When SrAuAs(110) surface [I4₁md] (6.2 Å film) is calculated with HSE, the electron affinity is 2.99 eV.
We ran HISS on Sn₂Ge₃C(100) surface [Imm2] (7.8 Å film) and found that its electron affinity is 4.12 eV.
We ran GGA-PBEsol on Li₆NCl₃(11-20) surface [P-3m1] (5.4 Å film) and found that its electron affinity is 1.59 eV.
When ordered In₀.₅Ga₀.₅As(100) surface [P-4m2] (6.2 Å film) is calculated with r²SCAN, the electron affinity is 4.58 eV.
We ran r2SCAN+rVV10 on a (001)-oriented surface of ferropseudobrookite (ferrous dititanate) (5.0 Å film) and found that its electron affinity is 3.23 eV.
When ordered Rb₂S₀.₅Se₀.₅(101) surface [P4/mmm] (18.0 Å film) is calculated with HSE, the electron affinity is 0.91 eV.
We ran GGA-PBEsol on a (11-20)-oriented film of Cs₂KI₃ (about 10 Å thick ({110} on the underlying cubic axes), with Rb for the outermost Cs) and found that its electron affinity is 1.89 eV.
We ran optB88-vdW on the (110) surface of Rb2Te5 [C2/m] (6.7 Å film) and found that its electron affinity is 2.78 eV.
We ran DFT-LDA on Ga₄AlPSb₄(11-20) surface [R3m] (6.4 Å film) and found that its electron affinity is 4.82 eV.
When K₃F₂Br(100) surface [Immm] (8.5 Å film) is calculated with HSE, the electron affinity is 1.06 eV.
We ran r²SCAN on MgCd₃Zn₂S₆(10-10) surface [P31m] (17.9 Å film) and found that its electron affinity is 3.93 eV.
We ran r2SCAN+D3(BJ) on a two-dimensional crystal of HfSnS₄ [Pmc2₁] (1 layer) and found that its electron affinity is 6.21 eV.
We ran r2SCAN+D3(BJ) on a sheet of Sb2AsSe2 [C2/m] (1 layer) and found that its electron affinity is 3.56 eV.
When a (100)-oriented surface of sodium monouranate (Na₂UO₄) [Pbam] (14.2 Å film) is calculated with HSE, the electron affinity is 3.10 eV.
We ran DFT-LDA on a sheet of Sn2GeS2Se4 [C2/m] (1 layer) and found that its electron affinity is 5.71 eV.
When a (10-10)-oriented surface of lead monoselenide (PbSe) [P6₃/mmc] (10.9 Å film) is calculated with DFT-LDA, the electron affinity is 4.72 eV. Measurements on PbSe (Fm-3m) find an electron affinity of 4.2 eV.
We ran GGA-PBEsol on a two-dimensional crystal of TlHCl₂ [P2₁/m] (3 layers) and found that its electron affinity is 3.58 eV.
When BaCaSn(001) surface [Pnma] (14.3 Å film) is calculated with GGA-PBEsol, the electron affinity is 2.10 eV.
When Se_Br× in a sheet of PtSe₂Br₂ (20-atom cell) is calculated with HISS (remark: doubtful), the electron affinity is 5.52 eV.
When AuSnSbTe₃(010) surface [P2₁/m] (6.4 Å film) is calculated with r²SCAN, the electron affinity is 4.23 eV.
We ran GGA-PBEsol on Ga₃NP₂(010) surface [Imm2] (5.5 Å film) and found that its electron affinity is 4.97 eV.
We ran GGA-PBEsol on ZnBi₂F₈(010) surface [C2/m] (11.0 Å film) and found that its electron affinity is 3.27 eV.
We ran DFT-LDA on a sheet of LaBrI2 [Cmcm] (2 layers) and found that its electron affinity is 4.08 eV.
We ran DFT-LDA on ScAgF₄(010) surface [P2₁/c] (10.3 Å film) and found that its electron affinity is 4.50 eV.